DFT results

Task: estimate the r²SCAN+rVV10 result for the antipolar Pbca phase of HfO2 with La substituted on 6.25% of the cation sites and 1.56% of the O sites vacant for charge compensation (stress-free, one quasi-random Hf30La2O63 cell) (remark: not checked against measurements).
Answer: ΔE vs. Pca2_1 -11.0 meV per formula unit

Task: estimate the HSE06-D3(BJ)//r²SCAN+rVV10 result for HfCl4 adsorbed on H-terminated Si(100)-(2×1), one H per surface dimer atom (1.18 nm² cell) (remark: not checked against measurements).
Answer: energy of molecular adsorption, with negative values meaning bound -0.69 eV

Q: What does DFT-r2SCAN give for Ge_Si in β-Si3N4 (in its lowest form at each charge) (remark: not checked against measurements)?
A: The relaxation volume ΔV_rel of the 0 charge state is 4.1 Å³, the strain derivative of the formation energy in charge state 0 under tensile biaxial strain in the (001) plane is -102 meV/%, the lowest slope of formation energy vs. tensile strain among defect orientations, uniaxial stress along [100], charge 0 is -34 meV/% and the strain sensitivity of the defect formation energy under [100] uniaxial tensile stress, signed maximum over orientations (q = 0) is -24 meV/%.

Q: What does HSE06 on r²SCAN geometries give for an In atom (neighbours O at 2.05, 2.11, 2.16 and 2.19 Å; H at 1.87 Å; nearest metal Zn at 3.07 Å; 1.87 Å from the defect) at an O vacancy holding two H (charge 0; as two H on metals; the missing O was bonded to 3 In and 1 Ga; nearest metals Ga at 1.9 Å, In at 2.3 Å, In at 2.6 Å, In at 2.6 Å and Ga at 3.3 Å) in amorphous oxide with a metal composition of In:Ga:Zn = 2:1:2 (remark: such values missed their lab check, which had only other elements; a learned potential made the glass)?
A: The QCC C_Q for In-115 is 235 MHz and the quadrupolar asymmetry parameter η_Q is 0.62.

Task: estimate the DFT-PBEsol result for wurtzite AlN with Ga on 8.33% of the cation sites and La on 8.33% of the cation sites (stress-free, one quasi-random Al40Ga4La4N48 cell).
Answer: longitudinal wave velocity along the c axis at constant electric displacement 9.13 km/s

Q: What does r²SCAN+rVV10 give for HfO2:Gd,Nb (6.25 and 6.25 cat%, respectively) in the monoclinic P21/c phase (stress-free, one quasi-random Hf28Gd2Nb2O64 cell) (remark: not checked against measurements)?
A: The smallest of the three pseudocubic lattice parameters is 5.103 Å, the second-longest pseudocubic lattice parameter is 5.204 Å and the maximum pseudocubic lattice parameter is 5.267 Å.

Q: What does HSE06 on r²SCAN+rVV10 geometries give for layered hexagonal GaN doped with 33.3 cat% In, held flat (clamped to the wurtzite phase's (0001) plane at +3% biaxial strain, one quasi-random Ga32In16N48 cell) (remark: this method missed its lab check)?
A: The theoretical energy band gap (counting any defect levels) is 2.0 eV.

Q: What does rev-vdW-DF2 give for H2O/Rh(211) (remark: this method missed its lab check)?
A: The adsorption energy, with more negative values meaning stronger binding is -0.65 eV.

Q: What does optB88-vdW//rev-vdW-DF2 give for CNH2 on Si/Ti-terminated Ti5Si3(0001) (remark: the same calculation in rev-vdW-DF2 missed its lab check; the program warned about an electronic state)?
A: The reaction energy to form it from the gases CH4, NH3 and H2 is 0.24 eV.

Q: What does HSE06 on r²SCAN geometries give for a Zn atom (bonded to 4 O; 3.05 Å from the defect) at interstitial H (charge -1; as a hydroxyl; nearest metals In at 2.6 Å, In at 2.7 Å, In at 3.0 Å, Zn at 3.0 Å and In at 3.2 Å) in amorphous In-Ga-Zn oxide (In:Ga:Zn = 4:2:3) (remark: such values missed their lab check; a learned potential made the glass; metals trap two of the electrons, and in HSE06 such forms are almost never as stable as charge +1)?
A: The ⁶⁷Zn quadrupolar coupling constant C_Q is -30.4 MHz.

Task: estimate the DD-PBE0 on r²SCAN+rVV10 geometries result for anatase TiO2 ((101) film at +3% biaxial strain, space group C2/m) (remark: not checked against measurements).
Answer: theoretical energy band gap 3.5 eV

Task: estimate the DFT-r2SCAN result for Au_i in corundum (Al2O3).
Answer: Q_Bader(Au), q = -1 -1.03 e

Task: estimate the r²SCAN+rVV10 with spin–orbit coupling result for Te on S's site in free-standing monolayer 1T-SnS2 (remark: such values missed their lab check).
Answer: (0/+2) transition level above the valence band -0.03 eV, (0/+2) transition level below the conduction band 1.99 eV and ε(+2/0) vs. vacuum -7.14 eV

Q: What does PBE0-D3(BJ)/SMD//B3LYP-D4 with no outer waters give for [Fe(H2O)6]³⁺(aq) + C5HF6O2⁻(aq) ⇌ [Fe(C5HF6O2)(H2O)4]²⁺(aq) + 2 H2O (ligand, in any protonation state: hexafluoroacetylacetonate) (remark: the same calculation in ωB97M-V/SMD missed its lab check; the method's mean absolute error on like measurements is 8.8 log units)?
A: The log K for binding at 25 °C is 13.0.

Task: estimate the HSE06 on r²SCAN geometries result for an In atom (neighbours O at 2.06, 2.08, 2.14 and 2.26 Å; nearest metal Zn at 2.99 Å; 3.03 Å from the defect) with the most spin in its sphere at an O vacancy holding one H (charge 0; as H on metal; the missing O was bonded to 1 In and 2 Zn; nearest metals Zn at 1.8 Å, Zn at 2.2 Å, Zn at 2.8 Å, In at 3.0 Å and Zn at 3.3 Å) in amorphous oxide with a metal composition of In:Ga:Zn = 1:1:2 (remark: a learned potential made the glass; it may ionize in a larger cell; this form is never the stable one in HSE06).
Answer: s-orbital spin population in the atom's PAW sphere 0.094 electrons, p-electron spin moment of the atom within its PAW sphere 0.060 electrons and d spin density integrated over the atom's PAW sphere 0.019 electrons

Q: What does DFT-PBEsol give for amorphous PtAl (a-PtAl) (melt-quenched) (remark: a learned potential made the glass)?
A: The density is 12.1 g/cm³ and the volume change from the P213 crystal with as many atoms (uncertain by 0.5 points or more) is 5.6 %.

Q: What does DFT-r2SCAN give for GaN (P63mc) with Sn on 2.78% of the Ga sites (1.2×10²¹ cm⁻³) (periodic array of neutral dopants, at the undoped r2SCAN lattice, no spin-orbit coupling) (remark: the same calculation in HSE06 missed its lab check)?
A: The E_F relative to the VB edge is 3.460 eV, the blue shift of the absorption edge is 1.322 eV, the optical m* for n-type carriers is 0.498 m0 and the plasma energy E_p without background dielectric screening is 1.84 eV.

Task: estimate the ωB97X-D3(BJ) result for gaseous PMe⁻ (doublet, anion of: methylphosphorus).
Answer: ZPE 0.946 eV, lowest vibrational frequency in the harmonic approximation 568 cm⁻¹ and maximum harmonic vibrational wavenumber 3048 cm⁻¹

Task: estimate the harmonic transition-state theory on optB88-vdW//rev-vdW-DF2 result for CH2CCH2* → CH2CCH* + H* on Al/Ir-terminated IrAl(110) (remark: the same calculation in rev-vdW-DF2 missed its lab check on barriers).
Answer: log10 of the rate constant of the forward reaction in s⁻¹ at 200 °C 6.4, log10 of the rate constant of the forward reaction in s⁻¹ at 300 °C 7.6, log10 of the rate constant of the forward reaction in s⁻¹ at 400 °C 8.4, log10(k_rev/s⁻¹) at 300 °C, per site at unit coverages 1.1 and base-10 logarithm of the reactive sticking coefficient at 300 °C 0.0

Q: What does ωB97M-V//PBE0-D3(BJ) give for the gas-phase reaction PCl2(NiPr2) → PCl2 + NiPr2 (remark: not checked against measurements)?
A: The BDE at 298 K is 305.6 kJ/mol, the G(products) − G(reactants) at 298 K and 1 bar is 245 kJ/mol, the G(products) − G(reactants) at 500 K and 1 bar is 203 kJ/mol and the G(products) − G(reactants) at 700 K and 1 bar is 162 kJ/mol.

Q: What does DFT-r2SCAN give for m-ZrO2 (space group P21/c) with substitutional La at 6.25% and Ce at 3.12% of cation sites plus charge-compensating vacancies at 1.56% of O sites (stress-free, one quasi-random Zr29La2CeO63 cell)?
A: The ⟨ε^S⟩, static relative permittivity is 22.0, the lowest principal static dielectric constant at constant strain is 18.4, the middle principal static relative permittivity at fixed strain is 23.0 and the maximum principal static dielectric constant, strain-clamped is 24.4.

Q: What does ωB97X-D3(BJ) give for the reaction Ir(acac) + HI → IrH(acac)I in the gas phase (acac: acetylacetonate)?
A: The d(I–H) of the broken bond in the product is 2.99 Å, the Mayer bond index for the cleaved I-H bond in the product is 0.04, the interatomic distance R(Ir-I) of the newly created bond in the product is 2.54 Å, the Mayer bond order of the product's new iridium–iodine bond is 1.03, the interatomic distance R(Ir-H) of the newly created bond in the product is 1.53 Å and the Mayer bond order of the product's new iridium–hydrogen bond is 0.98.

Task: estimate the ωB97M-V//ωB97X-D3(BJ) result for the Br⁻ + SiCl3⁺ ion-pair channel of gas-phase SiCl3Br under electron impact (remark: not checked against measurements).
Answer: 0 K thermochemical limit for the reaction 8.43 eV

Task: estimate the rev-vdW-DF2 result for O3 adsorbed on Ru(0001) precovered with 0.6 cymene per nm² (1.59 nm² cell, cymene: p-cymene) (remark: includes a transfer of charge that depends on the cell, and is probably overstated; an adsorbed state may be short-lived; only a state on top of the layer, and a chemisorbed one may have been missed; it may split as it lands).
Answer: longest oxygen-oxygen bond length in the adsorbate 1.32 Å

Q: What does r²SCAN ΔSCF give for Al on As's site in zinc-blende AlAs (space group F-43m) (charge -2, atom: As with 4 Al at 2.42 to 2.49 Å, 4.1 Å from the defect) (remark: such values missed their lab check)?
A: The As 3d core-level shift relative to the perfect crystal is -0.71 eV, the As 3d BE shift due to initial-state effects, relative to the perfect lattice is -0.68 eV and the final-state term of the As 3d CLS (referenced to the defect-free bulk) is -0.03 eV.

Task: estimate the harmonic transition-state theory on rev-vdW-DF2 result for the reaction CH* → C* + H* on Al/Sc-terminated Al3Sc(111) (remark: this method missed its lab check on barriers).
Answer: log10 of the rate constant of the forward reaction in s⁻¹ at 200 °C -0.8, log10 of the rate constant of the forward reaction in s⁻¹ at 300 °C 1.7 and log10 of the rate constant of the forward reaction in s⁻¹ at 400 °C 3.4

Q: What does transition-state theory on HSE06-D3(BJ)//r²SCAN+rVV10 give for the reaction O-AlEt2* + H2O → O-AlEt(OH)* + C2H6 (co-reactant's ligand exchange; following O-H* + AlEt3 → O-AlEt2* + C2H6; the grafted Al is bonded to one O and one OH of the surface) on α-cristobalite SiO2(101) with 4.9 single Si-OH groups per nm² (1.63 nm² cell) (remark: r2SCAN+rVV10 missed its lab check on barriers)?
A: The lg(k/s⁻¹), adsorbed state → TS, at 400 °C is 7.2.

Q: What does detailed balance with unit sticking on optB88-vdW//rev-vdW-DF2 give for CF3CHO/Ir(111) (remark: the same calculation in rev-vdW-DF2 missed its lab check on binding energies)?
A: The log10 k_des (s⁻¹) at 200 °C is 6.9, the log10 k_des (s⁻¹) at 300 °C is 8.9 and the log10 k_des (s⁻¹) at 400 °C is 10.2.

Task: estimate the PBE0-D3(BJ)//ωB97X-D3(BJ) result for the Br⁻ + CuBr⁺ ion-pair channel of gas-phase CuBr2 under electron impact (remark: not checked against measurements; the double hybrid and the other functionals disagree).
Answer: 0 K thermochemical limit for the reaction 8.53 eV

Q: What does DFT-PBEsol give for antipolar orthorhombic (Pbca) HfO2 with Mg on 3.12% of the cation sites and compensating vacancies on 1.56% of the O sites (clamped to the polar phase's (111) plane at 0% biaxial strain, in its own lowest orientation, one quasi-random Hf31MgO63 cell) (remark: not checked against measurements)?
A: The smallest of the three pseudocubic lattice parameters is 5.002 Å, the second-longest pseudocubic lattice parameter is 5.054 Å and the maximum pseudocubic lattice parameter is 5.223 Å.

Task: estimate the TASK on r²SCAN geometries result for Ge (Fd-3m) with Bi on 0.463% of the Ge sites (2.0×10²⁰ cm⁻³) (periodic array of neutral dopants, at the undoped r2SCAN lattice, no spin-orbit coupling, conduction band edge taken at L) (remark: not checked against measurements).
Answer: shift of the valence band maximum on doping, referenced to the host atomic cores -0.014 eV, Bloch character retained by the valence band edge 100 %, atom-projected weight of Bi at the valence band edge E_V 0.6 %, doping-induced conduction band edge shift (aligned at the host cores) -0.037 eV, conduction-band-edge spectral weight after doping 98 % and bismuth character of the conduction band edge 1.3 %

Task: estimate the transition-state theory on rev-vdW-DF2//r²SCAN+rVV10 (no better than guessing on published processes) result for the initial uptake of bis(diethylamino)silane after the inhibitor aniline (100 Pa; a full layer wherever it stays) on bare Mo(110) vs. a-SiO2 (4.1 OH/nm²) (precursor at 10 Pa) (remark: this method missed its lab check on sticking probabilities; first steps on ideal surfaces, not a film's selectivity; one patch of a glass that a learned potential made; the reference surface relaxed to a lower form; the slab has a lower form; this approach missed its lab check on selectivity; uptake on Mo(110) may be too high).
Answer: log10(R_Mo(110)/R_SiO2) for uptake at 150 °C -18.8, log10(R_Mo(110)/R_SiO2) for uptake at 250 °C -15.2 and log10(R_Mo(110)/R_SiO2) for uptake at 350 °C -12.6